When an In atom (neighbours O at 2.15, 2.17, 2.19 and 2.24 Å; H at 1.80 Å; nearest metal Zn at 2.96 Å; 1.8 Å from the defect) at interstitial H (charge -1; as H on metal; nearest metals In at 1.8 Å, Zn at 2.3 Å, Zn at 2.7 Å, Zn at 2.9 Å and Zn at 3.0 Å) in amorphous In-Zn oxide (In:Zn = 1:1) is calculated with r²SCAN (remark: not checked against measurements; a learned potential made the glass; usually not the lowest form at this charge; includes a lasting rearrangement of the glass; without the cell's charged background, about 0.2 eV higher per unit of positive charge; with the core hole its sign may differ), the In 1s binding energy shift in the initial-state approximation, relative to the In mean in the pristine film is -0.12 eV and the initial-state In 1s core-level binding energy shift relative to the same atom in the defect-free structure is 0.02 eV. When an In atom (neighbours O at 2.09, 2.11, 2.17, 2.18, 2.21 and 2.47 Å; nearest metal Zn at 2.77 Å) in amorphous InGaZnO4 with a low mass density of 5.53 g cm⁻³ (quenched, defect-free, sample ID 2) is calculated with r²SCAN (remark: not checked against measurements; a learned potential made the glass), the In 1s binding energy shift in the initial-state approximation, relative to the In mean in the pristine film is 0.16 eV. We ran r²SCAN on an In atom (with a share of the trapped electrons; neighbours O at 2.12, 2.14, 2.15, 2.21 and 2.25 Å; nearest metal Zn at 3.18 Å; 2.26 Å from the defect) at an O vacancy (charge 0; the missing O was bonded to 4 In; nearest metals In at 1.7 Å, In at 2.3 Å, In at 2.6 Å, In at 2.7 Å and Ga at 3.4 Å) in a-In–Ga–Zn–O with cation ratio In:Ga:Zn = 10:1:1 (remark: not checked against measurements; a learned potential made the glass; it may ionize in a larger cell; with the core hole its sign may differ) and found that its In 1s binding energy shift in the initial-state approximation, relative to the In mean in the pristine film is 0.12 eV and its initial-state In 1s core-level binding energy shift relative to the same atom in the defect-free structure is 0.37 eV. When an In atom (bonded to 5 O and 1 H; to 6 O without the defect; 2.05 Å from the defect) at an O vacancy holding one H (charge -1; as H on metal; the missing O was bonded to 3 In and 1 Ga; nearest metals In at 2.1 Å, Ga at 2.2 Å, In at 2.5 Å, In at 2.7 Å and In at 3.7 Å) in In-Ga-O in the amorphous phase (In:Ga at. ratio 3:1) is calculated with r²SCAN (remark: not checked against measurements; a learned potential made the glass; it may ionize in a larger cell; metals trap two of the electrons, and in HSE06 such forms are almost never as stable as charge +1; without the cell's charged background, about 0.2 eV higher per unit of positive charge; with the core hole its sign may differ), the In 1s binding energy shift in the initial-state approximation, relative to the In mean in the pristine film is 0.49 eV and the initial-state In 1s core-level binding energy shift relative to the same atom in the defect-free structure is 0.09 eV. When an In atom (bonded to 5 O; to 6 O without the defect; 2.33 Å from the defect) at an O vacancy (charge 0; the missing O was bonded to 4 In; nearest metals In at 2.0 Å, In at 2.1 Å, In at 2.3 Å, In at 2.4 Å and In at 3.5 Å) in In-Zn-O in the amorphous phase (In:Zn at. ratio 5:1) is calculated with r²SCAN (remark: not checked against measurements; a learned potential made the glass; it may ionize in a larger cell; with the core hole its sign may differ), the In 1s binding energy shift in the initial-state approximation, relative to the In mean in the pristine film is 0.15 eV and the initial-state In 1s core-level binding energy shift relative to the same atom in the defect-free structure is 0.17 eV. When an In atom (bonded to 5 O; 3.66 Å from the defect) at interstitial H (charge +1; as a hydroxyl; nearest metals Zn at 2.6 Å, In at 2.6 Å, In at 2.6 Å, Zn at 3.0 Å and Ga at 3.0 Å) in amorphous In-Ga-Zn oxide (In:Ga:Zn = 2:1:1) is calculated with r²SCAN (remark: not checked against measurements; a learned potential made the glass; without the cell's charged background, about 0.2 eV higher per unit of positive charge; with the core hole its sign may differ), the In 1s binding energy shift in the initial-state approximation, relative to the In mean in the pristine film is -0.30 eV and the initial-state In 1s core-level binding energy shift relative to the same atom in the defect-free structure is 0.06 eV. When an In atom (bonded to 6 O; 3.92 Å from the defect) at an O vacancy (charge 0; the missing O was bonded to 2 In and 1 Ga; nearest metals In at 1.6 Å, In at 1.8 Å, Ga at 2.8 Å, In at 3.2 Å and In at 3.9 Å) in amorphous In-Ga-Zn oxide (In:Ga:Zn = 4:1:1) is calculated with r²SCAN (remark: not checked against measurements; a learned potential made the glass; includes a lasting rearrangement of the glass; with the core hole its sign may differ), the In 1s binding energy shift in the initial-state approximation, relative to the In mean in the pristine film is -0.47 eV and the initial-state In 1s core-level binding energy shift relative to the same atom in the defect-free structure is -0.10 eV. When an In atom (bonded to 5 O; to 6 O without the defect; 1.93 Å from the defect) at an O vacancy (charge +2; the missing O was bonded to 4 In; nearest metals In at 1.9 Å, In at 2.3 Å, In at 2.6 Å, In at 2.8 Å and In at 3.0 Å) in amorphous form of In2O3 is calculated with r²SCAN (remark: not checked against measurements; a learned potential made the glass; without the cell's charged background, about 0.2 eV higher per unit of positive charge; with the core hole its sign may differ), the In 1s binding energy shift in the initial-state approximation, relative to the In mean in the pristine film is 0.29 eV and the initial-state In 1s core-level binding energy shift relative to the same atom in the defect-free structure is 0.46 eV. When an In atom (neighbours O at 2.07, 2.11, 2.11 and 2.16 Å; nearest metal Zn at 3.16 Å; 2.31 Å from the defect) at an O vacancy (charge +2; the missing O was bonded to 3 In and 1 Ga; nearest metals Ga at 2.2 Å, In at 2.3 Å, In at 2.4 Å, In at 2.5 Å and Zn at 3.2 Å) in amorphous In-Ga-Zn oxide (In:Ga:Zn = 3:1:2) is calculated with r²SCAN (remark: not checked against measurements; a learned potential made the glass; without the cell's charged background, about 0.2 eV higher per unit of positive charge; with the core hole its sign may differ), the In 1s binding energy shift in the initial-state approximation, relative to the In mean in the pristine film is 0.83 eV and the initial-state In 1s core-level binding energy shift relative to the same atom in the defect-free structure is 0.61 eV. When an In atom (with a share of the trapped electrons; neighbours O at 2.02, 2.08, 2.13 and 2.44 Å; nearest metal Zn at 2.72 Å; 2.02 Å from the defect) at an O vacancy (charge 0; the missing O was bonded to 1 In and 3 Zn; nearest metals Zn at 1.5 Å, Zn at 1.6 Å, In at 2.0 Å, Zn at 3.1 Å and Ga at 3.6 Å) in amorphous In-Ga-Zn oxide (In:Ga:Zn = 2:1:2) is calculated with r²SCAN (remark: not checked against measurements; a learned potential made the glass; with the core hole its sign may differ), the In 1s binding energy shift in the initial-state approximation, relative to the In mean in the pristine film is 0.25 eV and the initial-state In 1s core-level binding energy shift relative to the same atom in the defect-free structure is 0.07 eV. When an In atom (bonded to 5 O; 3.99 Å from the defect) at an O vacancy (charge +2; the missing O was bonded to 4 Ga; nearest metals Ga at 2.2 Å, Ga at 2.2 Å, Ga at 2.5 Å, Ga at 2.7 Å and Ga at 3.5 Å) in amorphous In-Ga oxide (In:Ga = 1:5) is calculated with r²SCAN (remark: not checked against measurements; a learned potential made the glass; without the cell's charged background, about 0.2 eV higher per unit of positive charge; with the core hole its sign may differ), the In 1s binding energy shift in the initial-state approximation, relative to the In mean in the pristine film is 0.61 eV and the initial-state In 1s core-level binding energy shift relative to the same atom in the defect-free structure is 0.26 eV. We ran r²SCAN on an In atom (bonded to 5 O; 3.66 Å from the defect) at interstitial H (charge -1; as H on metal; nearest metals In at 1.8 Å, In at 1.9 Å, Zn at 2.9 Å, In at 3.0 Å and Zn at 3.4 Å) in In-Zn-O in the amorphous phase (In:Zn at. ratio 2:1) (remark: not checked against measurements; a learned potential made the glass; usually not the lowest form at this charge; without the cell's charged background, about 0.2 eV higher per unit of positive charge; with the core hole its sign may differ) and found that its In 1s binding energy shift in the initial-state approximation, relative to the In mean in the pristine film is -0.12 eV and its initial-state In 1s core-level binding energy shift relative to the same atom in the defect-free structure is -0.01 eV. We ran r²SCAN on an In atom (bonded to 5 O; to 4 O without the defect; 2.61 Å from the defect) at interstitial H (charge -1; as a hydroxyl; nearest metals Zn at 2.3 Å, Zn at 2.3 Å, Zn at 2.5 Å, In at 2.6 Å and Ga at 2.7 Å) in amorphous In-Ga-Zn oxide (In:Ga:Zn = 5:1:6) (remark: not checked against measurements; a learned potential made the glass; it may ionize in a larger cell; metals trap two of the electrons, and in HSE06 such forms are almost never as stable as charge +1; includes a lasting rearrangement of the glass; without the cell's charged background, about 0.2 eV higher per unit of positive charge; with the core hole its sign may differ) and found that its In 1s binding energy shift in the initial-state approximation, relative to the In mean in the pristine film is -0.09 eV and its initial-state In 1s core-level binding energy shift relative to the same atom in the defect-free structure is -0.17 eV. When an In atom (bonded to 5 O; to 4 O without the defect; 2.96 Å from the defect) at interstitial H (charge -1; as a hydroxyl; nearest metals Zn at 2.6 Å, In at 2.7 Å, In at 2.8 Å, In at 3.0 Å and Ga at 3.2 Å) in a-In–Ga–Zn–O with cation ratio In:Ga:Zn = 2:2:1 is calculated with r²SCAN (remark: not checked against measurements; a learned potential made the glass; metals trap two of the electrons, and in HSE06 such forms are almost never as stable as charge +1; includes a lasting rearrangement of the glass; without the cell's charged background, about 0.2 eV higher per unit of positive charge; with the core hole its sign may differ), the In 1s binding energy shift in the initial-state approximation, relative to the In mean in the pristine film is -0.32 eV and the initial-state In 1s core-level binding energy shift relative to the same atom in the defect-free structure is -0.23 eV. When an In atom (bonded to 6 O; 2.74 Å from the defect) at interstitial H (charge +1; as a hydroxyl; nearest metals In at 2.6 Å, In at 2.7 Å, In at 2.7 Å, In at 3.0 Å and Ga at 3.0 Å) in amorphous In-Ga oxide (In:Ga = 1:1) is calculated with r²SCAN (remark: not checked against measurements; a learned potential made the glass; includes a lasting rearrangement of the glass; without the cell's charged background, about 0.2 eV higher per unit of positive charge; with the core hole its sign may differ), the In 1s binding energy shift in the initial-state approximation, relative to the In mean in the pristine film is 0.14 eV and the initial-state In 1s core-level binding energy shift relative to the same atom in the defect-free structure is -0.04 eV. We ran r²SCAN on an In atom (bonded to 6 O; 2.52 Å from the defect) at an O vacancy holding one H (charge -1; as H on metal; the missing O was bonded to 2 In and 2 Ga; nearest metals In at 1.5 Å, Zn at 1.7 Å, In at 2.3 Å, Ga at 2.8 Å and Ga at 3.7 Å) in a-In–Ga–Zn–O with cation ratio In:Ga:Zn = 4:2:3 (remark: not checked against measurements; a learned potential made the glass; metals trap two of the electrons, and in HSE06 such forms are almost never as stable as charge +1; without the cell's charged background, about 0.2 eV higher per unit of positive charge; with the core hole its sign may differ) and found that its In 1s binding energy shift in the initial-state approximation, relative to the In mean in the pristine film is -0.05 eV and its initial-state In 1s core-level binding energy shift relative to the same atom in the defect-free structure is 0.10 eV. When an In atom (bonded to 5 O; 2.92 Å from the defect) at interstitial H (charge -1; as H on metal; nearest metals In at 1.9 Å, In at 2.1 Å, In at 2.9 Å, In at 3.2 Å and In at 3.7 Å) in a-In–Ga–Zn–O with cation ratio In:Ga:Zn = 3:1:1 is calculated with r²SCAN (remark: not checked against measurements; a learned potential made the glass; usually not the lowest form at this charge; includes a lasting rearrangement of the glass; without the cell's charged background, about 0.2 eV higher per unit of positive charge; with the core hole its sign may differ), the In 1s binding energy shift in the initial-state approximation, relative to the In mean in the pristine film is 0.21 eV and the initial-state In 1s core-level binding energy shift relative to the same atom in the defect-free structure is -0.04 eV. We ran r²SCAN on an In atom (bonded to 6 O; 3.05 Å from the defect) at interstitial H (charge +1; as a hydroxyl; nearest metals Ga at 2.4 Å, In at 2.6 Å, In at 2.7 Å, In at 2.8 Å and In at 3.1 Å) in amorphous In-Ga-Zn oxide (In:Ga:Zn = 2:1:3) (remark: not checked against measurements; a learned potential made the glass; without the cell's charged background, about 0.2 eV higher per unit of positive charge; with the core hole its sign may differ) and found that its In 1s binding energy shift in the initial-state approximation, relative to the In mean in the pristine film is 0.32 eV and its initial-state In 1s core-level binding energy shift relative to the same atom in the defect-free structure is 0.12 eV. When an In atom (bonded to 5 O and 1 H; to 6 O without the defect; 1.92 Å from the defect) at an O vacancy holding one H (charge -1; as H on metal; the missing O was bonded to 1 In, 2 Ga and 1 Zn; nearest metals Ga at 1.7 Å, Ga at 1.7 Å, Zn at 1.9 Å, In at 2.6 Å and Ga at 3.2 Å) in a-In–Ga–Zn–O with cation ratio In:Ga:Zn = 1:3:6 is calculated with r²SCAN (remark: not checked against measurements; a learned potential made the glass; metals trap two of the electrons, and in HSE06 such forms are almost never as stable as charge +1; without the cell's charged background, about 0.2 eV higher per unit of positive charge; with the core hole its sign may differ), the In 1s binding energy shift in the initial-state approximation, relative to the In mean in the pristine film is -0.04 eV and the initial-state In 1s core-level binding energy shift relative to the same atom in the defect-free structure is -0.26 eV. We ran r²SCAN on an In atom (bonded to 5 O; 3.95 Å from the defect) at interstitial H (charge +1; as a hydroxyl; nearest metals Ga at 2.4 Å, In at 2.6 Å, In at 2.9 Å, Zn at 3.0 Å and Ga at 3.1 Å) in a-In–Ga–Zn–O with cation ratio In:Ga:Zn = 2:3:1 (remark: not checked against measurements; a learned potential made the glass; includes a lasting rearrangement of the glass; without the cell's charged background, about 0.2 eV higher per unit of positive charge; with the core hole its sign may differ) and found that its In 1s binding energy shift in the initial-state approximation, relative to the In mean in the pristine film is 0.59 eV and its initial-state In 1s core-level binding energy shift relative to the same atom in the defect-free structure is 0.14 eV. We ran r²SCAN on an In atom (bonded to 6 O; 3.84 Å from the defect) at interstitial H (charge -1; as H on metal; nearest metals In at 1.8 Å, Zn at 1.9 Å, In at 2.7 Å, Zn at 2.8 Å and Zn at 3.6 Å) in amorphous In-Ga-Zn oxide (In:Ga:Zn = 5:1:3) (remark: not checked against measurements; a learned potential made the glass; usually not the lowest form at this charge; without the cell's charged background, about 0.2 eV higher per unit of positive charge; with the core hole its sign may differ) and found that its In 1s binding energy shift in the initial-state approximation, relative to the In mean in the pristine film is -0.16 eV and its initial-state In 1s core-level binding energy shift relative to the same atom in the defect-free structure is -0.08 eV. We ran r²SCAN on an In atom (bonded to 6 O; 2.81 Å from the defect) at interstitial H (charge +1; as a hydroxyl; nearest metals Zn at 2.4 Å, Zn at 2.6 Å, Zn at 2.6 Å, In at 2.7 Å and In at 2.8 Å) in In-Zn-O in the amorphous phase (In:Zn at. ratio 1:2) (remark: not checked against measurements; a learned potential made the glass; without the cell's charged background, about 0.2 eV higher per unit of positive charge; with the core hole its sign may differ) and found that its In 1s binding energy shift in the initial-state approximation, relative to the In mean in the pristine film is -0.09 eV and its initial-state In 1s core-level binding energy shift relative to the same atom in the defect-free structure is 0.21 eV.